Cd3Ca2GeP2 (P63/mmc, No. 194)
functional: r2SCAN
magnetization M: 0.00 μ_B/atom

LiNi2FeO4 (P2/c)
functional: r²SCAN+U
magnetization M: 0.62 μ_B/atom

Ba2MnCl6 (Fm-3m)
functional: PBE
magnetization M: 0.00 μ_B/atom

CaBa2Br6 (Fm-3m, No. 225)
functional: PBE
magnetization M: 0.00 μ_B/atom

SnLiNa2 (F-43m, No. 216)
functional: PBEsol
magnetization M: 0.00 μ_B/atom

Rb2Mg3SiAs4 (C222)
functional: r2SCAN
magnetization M: 0.00 μ_B/atom

SrNaBr3 (R-3, No. 148)
functional: r²SCAN+rVV10
magnetization M: 0.00 μ_B/atom

MoSi2-type Zr2Pd (I4/mmm)
functional: r2SCAN
magnetization M: 0.00 μ_B/atom

Sc2CuKS4 (Cmcm, No. 63)
functional: HSEsol
magnetization M: 0.00 μ_B/atom

Tc3WHf2 (Ama2, No. 40)
functional: r2SCAN
magnetization M: 0.00 μ_B/atom

La3NS3 (Pnma, No. 62)
functional: r2SCAN
magnetization M: 0.00 μ_B/atom

AuCu3-type YTl3 (Pm-3m)
functional: r2SCAN
magnetization M: 0.00 μ_B/atom

NaGeAsO5 (P1)
functional: r2SCAN
magnetization M: 0.00 μ_B/atom

MoCeB4 (Cmmm, No. 65)
functional: r2SCAN
remark: the magnetic order is undecided
magnetization M: 0.02 μ_B/atom

Os3As4Te2 (Pnnm, No. 58)
functional: r²SCAN+rVV10
magnetization M: 0.00 μ_B/atom

CrZnF6 (R-3, No. 148)
functional: r2SCAN
magnetization M: 0.25 μ_B/atom